According to DFT (r2SCAN), a neutral nitrogen monovacancy in ordered Hf₀.₇₅Ti₀.₂₅N (Pm3̄m) (3d site (0.5, 0, 0), under N-rich conditions) has a formation energy before relaxation of 3.45 eV and a total moment difference (final − initial) of 0.0 μB.